DFT results

crystal & space group & functional & result \\
\hline
orthorhombic GdNiZnGa2Al & Cmcm & r2SCAN+rVV10 & density ρ 7.50 g/cm^3; energy relative to the most stable decomposition products 94 meV/atom; cohesive energy 3.99 eV atom⁻¹; DOS at the Fermi level 0.24 per eV per atom \\
tetragonal SrAu2S2 & I41/amd & HSE06 & theoretical direct band gap 2.42 eV \\
Y2CoRuO6 & P21/c & r²SCAN & density ρ 6.35 g/cm^3; energy relative to the most stable decomposition products 54 meV/atom; cohesive energy 6.16 eV atom⁻¹ \\
cubic TaReOsSi & F-43m & r²SCAN & magnetization M 0.0 Bohr magnetons per atom \\